Calculated properties

polar o-phase (Pca21) HfO2 (111) film with 6 layers of metal ions and vacuum on both sides, polar axis c, with 1 × (OH⁻ added on the positive face and H⁺ added on the negative face), doped with 2 N for O and 1 O vacancy per 45 Å² cell, dopants in the outermost cation layer at the polarization's positive face
functional: one-shot HSE06 on r2SCAN+rVV10 orbitals and geometries
remark: not checked against measurements; includes a lasting rearrangement of the host
solution energy (taking up NH3 and giving off H2O): 1.878 eV per N

polar o-phase (Pca21) Hf0.5Zr0.5O2 (001) film with 6 layers of metal ions and vacuum on both sides, polar axis c, Hf and Zr in alternate planes, 1×2 cell, with 2 × (OH⁻ added on the positive face and H⁺ added on the negative face), doped with 1 N for O and 1 F for O per 53 Å² cell, dopants in the middle layers
functional: one-shot HSE06 on r2SCAN+rVV10 orbitals and geometries
remark: not checked against measurements
solution energy (taking up HF and NH3 and giving off H2O): 1.634 eV per N